Calculated properties

Formula & Symmetry & Theory & Result \\
\hline
BaLuHO2 & P31 & HSEsol & calculated minimum direct band gap 4.82 eV; mass density 7.48 g/cm3; decomposition energy (negative if stable) 38 meV per atom \\
Hf12O23 & Cm & r2SCAN & ε_elec from r2SCAN 4.19 \\
NiAlO2 & C2/m & r2SCAN & mean atomic volume 9.8 Å³/atom \\
Ba3V6O17(O2) & P1 & evGW0 from r²SCAN & minimum direct band gap (evGW0) 4.70 eV \\
RbMgAs & P4/nmm & r2SCAN & calculated energy gap 1.63 eV \\
NiTi(PO4)2 & R3 & r²SCAN+U & heat of formation -2.51 eV atom⁻¹ \\
BiZnInOF6 & P2_1/c & r²SCAN+rVV10 & total magnetic moment per atom 0.00 μB/atom \\
Hg2ZnS3 & Cmc2_1 & r2SCAN & total magnetic moment per atom 0.00 μB/atom \\